First-principles data

At the r²SCAN+rVV10 level, the etch step (*N)2(*NH)SiF + HF(g) + HF(g) → (*N)2SiF2···*NH2 + HF(g) (HF adding across the Si-N back bond (to *NH), with a second HF as the proton's relay) on F/NH-terminated β-Si3N4(0001) (6.0 F/nm², 6.0 NH/nm²) (computational cell spanning 1.50 nm² in the surface plane) (remark: one edge is a state of the slab's back) shows an E_LUMO of the reacted slab (E_vac = 0, any gas product removed) of -1.86 eV.
According to HSE06-D3(BJ)//r²SCAN+rVV10, the reaction N-AlEt2* + H → N-AlEt(CH2CH2)* + H2 (hydrogen abstraction by a radical; following N-H* + AlEt3 → N-AlEt2* + C2H6; the grafted Al is bonded to one N and one NH2 of the surface) on (NH2 + H)/AlN(10-10) at a coverage of one NH2 on each surface Al and one H on each surface N (calculated in a cell of 0.93 square nanometers) has a post-reaction slab LUMO (vs. vacuum, any volatile product removed) of -1.40 eV.